DFT results

At the GGA-PBEsol level, Al₆CuNi₄Pt [#6] shows a volume of 12 Å³ per atom.